First-principles data

Compound	Space group	System	Theory	Remark	HSE06 hole effective mass along the heaviest direction [m_e]
Zn4Be6Ge3Si7N20	Pm	carriers: holes	HSE06 hybrid DFT	or more	50
CaBePF	P4/nmm	-	HSE06 hybrid DFT	or more	50